compound, space group, case, method, remark, result
bare Ru(0001), -, "N atom (in H3NSi3; bonded to 3 Si, and to Ru of the surface) of reacted trisilylamine (split into H6NSi3 (on Ru) and 3 × H (on Ru)), coverage 0.99 per nm²", r²SCAN ΔSCF on r²SCAN+rVV10 geometries, not checked against measurements; other products may be lower, "core-level N 1s binding-energy shift (relative to N bonded to 3 Si in gaseous SiH3(NSi2H6), after adding the adsorbate-free surface's work function) -1.60 eV; initial-state part of the N 1s shift (relative to N bonded to 3 Si in gaseous SiH3(NSi2H6), after adding the adsorbate-free surface's work function) 1.44 eV; final-state (screening) part of the N 1s shift (relative to N bonded to 3 Si in gaseous SiH3(NSi2H6), after adding the adsorbate-free surface's work function) -3.04 eV"
"H-terminated Si(110) surface, one H atop each top Si atom, after F substitution of 7.2 H nm⁻²", -, "removal of one surface atom as SiF4(g), cell area 1.25 nm²", r²SCAN+rVV10, not checked against measurements; an upper bound, "removal energy (at the easiest site found, with any ligands taken from the surface) 3.16 eV"
SrRuO3/t-BaTiO3 (P4mm)/SrRuO3 (001) junction with SrO-terminated electrodes at zero bias (short circuit), -, "21 cation planes with TiO2 outermost, SrRuO3 (Pm-3m perovskite) strained to the film's in-plane cell, sharp-interface monodomain model", spin-polarized r²SCAN+rVV10 on geometries relaxed without spin, the same calculation in r2SCAN+rVV10 missed its lab check; includes any change in the interface's bonding, change in the electron barrier on polarization switching (pointing away from the electrode minus toward it) 0.88 eV
gas-phase dissociative electron attachment e⁻ + ZnEt2(NMe3) → ZnEt(NMe3) + C2H5⁻, -, -, PBE0-D3(BJ)//ωB97X-D3(BJ), not checked against measurements, thermochemical threshold energy at 0 K 3.13 eV
bare TiN(100), -, "reaction Ru(PhEt)(Et-chd) → Ru(PhEt)* + Et-chd* (Ru(PhEt)(Et-chd) = (1-ethyl-1,4-cyclohexadiene)(ethylbenzene)ruthenium) at a full inhibitor layer of butanal (bound by butanal → C4H7O* + ½ H2; 5.6 per nm²), 1.78 nm² cell, gas at 10 Pa", transition-state theory on r²SCAN+rVV10, "not checked against measurements; from a constrained structure, not a true saddle; its electronic state is in doubt; the final products' energy is unknown; with estimated vibrations", "log10 of the net rate per site in s⁻¹, ignoring competing reactions (150 °C) -62.5; log10 of the net rate per site in s⁻¹, ignoring competing reactions (250 °C) -50.8; log10 of the net rate per site in s⁻¹, ignoring competing reactions (350 °C) -42.8"
monoclinic HfO2, P21/c, "Fe on Hf's site, charge 0, spin 2, about C1 symmetry, nucleus: Hf with 7 O at 2.04 to 2.23 Å, 3.13 Å from the atom with the most spin", DD-PBE0 on HSE06 geometries, hardly checked against measurements for such a metal; the ground state is unsure; the isotropic part lacks core polarization, isotropic ¹⁷⁷Hf hyperfine coupling a 5.11 MHz; axial ¹⁷⁷Hf hyperfine coupling b (A∥ = a + 2b) 0.51 MHz
amorphous InGaZnO4 (cooled at 3 K/ps), -, "Ga atom (neighbours O at 1.83, 1.84, 1.86 and 1.88 Å; nearest metal Zn at 2.99 Å; 3.95 Å from the defect) at an O vacancy (charge +1; the missing O was bonded to 2 Ga and 1 Zn; nearest metals Ga at 1.6 Å, Zn at 1.7 Å, Ga at 2.1 Å, Zn at 3.6 Å and Zn at 3.6 Å)", r²SCAN, a learned potential made the glass; this form is never the stable one in HSE06, net s spin on the atom (in its PAW sphere) 0.002 electrons; net p spin on the atom (in its PAW sphere) 0.003 electrons; net d spin on the atom (in its PAW sphere) 0.001 electrons
dried amorphous SiO2 surface exposing strained Si sites (free OH density 1.4 nm⁻²), -, "reaction GeH4 → GeH3* + H* (with the H going to the surface's O, opening one of the surface's Si-O bonds), supercell area of 1.45 nm²", rev-vdW-DF2//r²SCAN+rVV10, not checked against measurements; one patch of a glass that a learned potential made; the slab has a lower form, reaction energy (from the separated reactants to the adsorbed products) -1.05 eV